- chlorine impurity at the CSL Σ3 (111)[1-10] symmetric tilt boundary in face-centred cubic iridium, solute coverage of one atom per 0.77 nm²: r2SCAN meta-GGA (remark: this method missed its lab check) E_seg,min (from a bulk Ir substitutional site, negative if bound) -0.19 eV